DFT-r2SCAN run on Σ3 (11-1)/(-1-15)[1-10] asymmetric tilt grain boundary in fcc Cu, pulled along its normal at 0 K with the lateral lattice held, 39-site bicrystal 2.5 Å across at its narrowest with boundaries 14 Å apart, 450 eV cutoff finished: mean in-plane stress at the peak normal stress, tension positive = 11.0 GPa, in-plane shear stress on the boundary at peak normal stress = 1.1 GPa
DFT-r2SCAN run on the Σ11 (332)[1-10] symmetric tilt grain boundary in bcc Mo, pulled along its normal at 0 K with the lateral lattice held, 38-site bicrystal 4.5 Å across at its narrowest with boundaries 13 Å apart, 450 eV cutoff finished: mean in-plane stress at the peak normal stress, tension positive = 17.7 GPa, in-plane shear stress on the boundary at peak normal stress = 0.0 GPa